Simulation summary

When a Ti atom (in C6H18N3Ti; bonded to 3 N, and to Ge of the surface) of the adsorbed product of the step Ge-H* + Ti(NMe2)4 → Ge-Ti(NMe2)3* + HNMe2 on Ge(100)-(2×1) with two H atoms per dimer, one at each end (coverage 0.78 per nm²) is calculated with PBEsol ΔSCF on r2SCAN+rVV10 geometries (remark: its lab check passed, but had no case like this; its calibration, in a metal, may not carry over; the product may have lower forms; less sure, as electrons probably drifted into a level that the hole pulls down; less sure for a transition metal in a compound), the binding energy E$_b$ of the titanium 2p3/2 level with respect to the vacuum level of the surface without adsorbates (calibrated to one measured line) is 459.91 eV.
We ran HSE06 (partly with r2SCAN force constants) + T-matrix and Boltzmann transport on a substitutional Se dopant ($\mathrm{Se_{C}}$) in cubic carbon (C) [Fd-3m, No. 227] (charge +1, 1 unpaired electron, no free-carrier scattering, 1e20 defects/cm³) (remark: the same calculation in r2SCAN missed its lab check on dopants that give free carriers; leaves out scattering by the defect's spin or reorientation; from a small supercell, whose images affect the defect strongly) and found that its mean phonon relaxation rate due to defect scattering at 4 THz is 9.2 ns⁻¹, its mean phonon relaxation rate due to defect scattering at 6 THz is 440 ns⁻¹, its mean phonon relaxation rate due to defect scattering at 8 THz is 440 ns⁻¹, its mean phonon relaxation rate due to defect scattering at 12 THz is 250 ns⁻¹, its mean phonon relaxation rate due to defect scattering at 16 THz is 170 ns⁻¹ and its mean phonon relaxation rate due to defect scattering at 24 THz is 130 ns⁻¹.
We ran PBEsol on r2SCAN+rVV10 geometries on a polar o-phase (Pca21) HfO$_2$ (001) layer between two grounded Si-terminated MoSi$_2$ (001) contacts (8 cation planes thick, tetragonal MoSi2 strained to fit the film, abrupt single-domain model, polarization counted from cubic fluorite) (remark: the same calculation in r2SCAN+rVV10 missed its lab check; includes any change in the interface's bonding) and found that its change in electron barrier height on polarisation reversal (pointing away from the electrode minus towards it) is -0.91 eV.
We ran PBEsol on HSE06 geometries on a complex of S incorporated on the O sublattice and Ge incorporated on the Si sublattice ($\mathrm{S_{O}}$–$\mathrm{Ge_{Si}}$) in alpha-quartz silica [P3$_2$21, No. 154] (charge -1, spin 1/2, about C1 symmetry, nucleus: Ge with 3 O at 1.81 to 1.84 Å and 1 S at 2.39 Å, part of the defect and with the most spin) (remark: a lower, rearranged state exists; the sign means little, as η is near 1) and found that its C$_Q$(⁷³Ge) is 31.8 MHz.
When a complex of N incorporated on the O sublattice and Mo incorporated on the In sublattice ($\mathrm{N_{O}}$–$\mathrm{Mo_{In}}$) in bixbyite indium(III) oxide (charge +1, spin 1/2, on the In site with 6 O at a mean 2.19 Å, about C1 symmetry, nucleus: In with 5 O at 2.16 to 2.19 Å and 1 N at 2.40 Å, 3.31 Å from the atom with the most spin) is calculated with r2SCAN on HSE06 geometries, the NQCC of ¹¹⁵In is 169 MHz and the spin density integrated over the atom's Voronoi cell is 0.001 electrons.
We ran LAK on r2SCAN geometries on an O atom (bonded to 2 In and 1 Ga; 3.44 Å from the defect) at an O vacancy (charge +2; the missing O was bonded to 3 In and 1 Zn; nearest metals Zn at 2.2 Å, In at 2.4 Å, In at 2.5 Å, In at 2.6 Å and In at 3.0 Å) in amorphous phase of In-Ga-Zn-O with 5:1:3 cation stoichiometry (remark: such values missed their lab check; a learned potential made the glass) and found that its ¹⁷O quadrupole coupling constant (C_Q) is 5.04 MHz.
We ran LAK on r2SCAN geometries on a Zn atom (bonded to 5 O at 1.87 to 2.40 Å) in amorphous Ga-Zn-O with Ga:Zn = 2:1 (defect-free, quenched sample 3) (remark: such values missed their lab check; a learned potential made the glass) and found that its zinc-67 quadrupolar coupling C_Q is -27.4 MHz.
We ran r2SCAN on HSE06 geometries on Ni incorporated on the Ti sublattice ($\mathrm{Ni_{Ti}}$) in anatase titanium dioxide [I4$_1$/amd, No. 141] (charge -2, spin 1, about D2d symmetry, nucleus: Ti with 6 O at 1.83 to 2.00 Å, 3.74 Å from the atom with the most spin, mean of 4 alike) and found that its spin density integrated over the atom's Voronoi cell is 0.018 electrons.
We ran r2SCAN molecular dynamics on the recoil ejection of MgF4 from the surface of MgO(100) with 2 F substituted for each O at 2.8 per nm², from the bare surface (kick along the outward normal to the group MgF4 as a whole with ligands that it shared with its neighbours, which has 4 F-Mg bonds to the surface and whose Mg is outermost, 1.41 nm² cell at 0 K, one trajectory after a recoil of 17.76 eV) (remark: the fragment may still share charge with the slab where its flight was stopped) and found that its potential energy gained by the system at time 8.98 fs is 1.89 eV, its potential energy gained by the system at time 19.59 fs is 4.54 eV, its potential energy gained by the system at time 28.74 fs is 6.27 eV, its potential energy gained by the system at time 40.22 fs is 8.03 eV and its potential energy gained by the system at time 54.34 fs is 9.58 eV.
We ran r2SCAN+rVV10 on a shorted capacitor of wurtzite Al0.67Sc0.33N (0001) on Pt(111) and under Ti(0001) (8 cation planes thick, ordered alloy with zigzag chains of the rarer cation, fcc Pt and hcp Ti strained to fit the film, single domain, polarized away from the top interface) (remark: the same calculation in HSE06 missed its lab check; an electrode reconstructed; an interface reacted) and found that its Φ$_n$ (P pointing away from the interface) is 1.09 eV, its electron injection barrier at the electrode to which the polarization points is 2.28 eV, its Schottky barrier for holes Φ$_{Bp}$ (P away from the contact) is 2.40 eV and its depth of the valence-band maximum below the electrode Fermi level (P toward the interface) is 1.21 eV.
We ran ωB97M-V/SMD//B3LYP-D4 on the seventh intermediate in the aqueous cleavage of the Si-N bond of Si(NH2)3-N(SiH3)2 (a cluster model of silicon nitride) by HF with H3PO4 (3 further explicit waters, etchant at 1 mol/L, its parts already together, associative path; at this point: adduct) and found that its Wiberg bond order between the central Si and the leaving N is 0.73, its central Si atomic charge (IAO) is 1.76 e, its IAO partial charge of the leaving nitrogen atom is -1.34 e and its WBI(Si–O, new bond) is 0.82.
We ran r2SCAN meta-GGA on an O atom (bonded to 2 In and 2 Zn; 3.44 Å from the defect) at an O vacancy (charge +2; the missing O was bonded to 3 In; nearest metals In at 2.0 Å, In at 2.5 Å, In at 3.4 Å, In at 3.5 Å and In at 3.7 Å) in amorphous In-Zn-O with In:Zn = 2:1 (remark: not checked against measurements; a learned potential made the glass; without the cell's charged background, about 0.2 eV higher per unit of positive charge; with the core hole its sign may differ) and found that its initial-state oxygen 1s core-electron binding energy minus its mean value in the film without defects is 0.45 eV and its ΔE$_B$(O 1s, initial state) with respect to the same site in the defect-free cell is 0.09 eV.
We ran rev-vdW-DF2 on SiHCl3 adsorbed on Si-terminated Mo3Si(110) precovered with 11.8 N per nm² (1.35 nm² cell) (remark: this method missed its lab check on clean surfaces; the surface itself rearranges; the layer rearranges into a lower form than its reference; may include a further rebuilding of the surface; it binds differently on the clean surface) and found that its shift in adsorption energy vs. the clean surface (positive if weaker) is 0.01 eV.
When Mg on Hf's site next to W on Hf's site in HfZrO4 [Pc] (polar orthorhombic phase, Hf and Zr in alternate (001) planes, charge -1, spin 1/2, about C1 symmetry, nucleus: Zr with 7 O at 2.02 to 2.26 Å, 3.44 Å from the atom with the most spin) is calculated with HSE06 hybrid DFT, the spin density integrated over the atom's Voronoi cell is 0.004 electrons, the net s-electron spin within the atom's projector augmented-wave sphere is 0.002 electrons and the N$_d$↑ − N$_d$↓ in the atom's PAW sphere is 0.002 electrons.
We ran r2SCAN+rVV10 on the reaction SnH4(g) → SnH3* + H* (dissociative adsorption) at the two atoms of the upper terrace's last dimer (bare Si and bare Si) on clean Si(001)-2×1 with rebonded SB steps (4.73 nm² cell) (remark: this method missed its lab check on barriers; no saddle was found; the steps were kept buckled, though a level form with spins is lower in some methods) and found that its E$_{act}$, measured from the start of the reaction coordinate is 0.00 eV.
When the recoil ejection of MoH from the surface of clean Mo(110) surface after addition of 14.3 H/nm² (kick along the outward normal to the group MoH as a whole with ligands that it shared with its neighbours, which has 10 Mo-Mo, 2 Mo-H and 2 H-Mo bonds to the surface and whose Mo lies 1.08 Å below the highest atom, 0.84 nm² cell at 0 K, one trajectory after a recoil of 8.426 eV, the departing fragment being the kicked atoms with any ligands that hung on them, less any that have broken away) is calculated with r2SCAN molecular dynamics, the magnetic moment within the departing fragment's atomic spheres at 144.26 fs is 4.43 μB and the magnetic moment within the departing fragment's atomic spheres at 194.8 fs is 4.52 μB.